{"formula": "Rh", "sg": "Fm-3m", "case": "substrate-free layer, 1.14 nm thick, parallel to the (100) plane, conduction along [011] at 300 K, 6 atomic planes thick", "xc": "PBEsol + non-self-consistent spin-orbit coupling on rescaled r2SCAN geometries", "remark": "not checked against measurements", "ballistic conductance per unit width G/W [G₀/nm]": 25.2, "conductance per unit cross-section in the ballistic limit [×10¹⁵ S/m²]": 1.72, "ballistic conductance per unit area normalised by its bulk value": 0.753, "conductivity ratio σ/σ_bulk assuming equal, constant relaxation times": 0.574}